DFT results

At the PBEsol level, tetragonal Co2HfSi2 [I4/mmm, tetragonal] shows a unit-cell edge length a of 3.689 Å, a c of 9.522 Å, a density ρ of 9.035 g/cm^3, a mean nearest-neighbour distance of 2.342 Å and a shortest interatomic distance of 2.214 Å.
At the PBE+D3(BJ) level, a 2D sheet of monoclinic SbNbSe4 [P2/m, monoclinic] (layer number N = 1) shows a cleavage energy E_cl of 0.5 J m-2.
At the PBE level, the (0001) surface of hcp Pb [P63/mmc] (17.9 Å film) shows a mean nearest-neighbour distance of 3.464 Å, a geometric slab thickness excluding atomic radii of 14.65 Å and a shortest interatomic distance of 3.455 Å.
According to PBEsol, the hexagonal nickel(II) telluride(11-20) surface (d_slab = 6.0 Å) has a work function φ of 4.7 eV.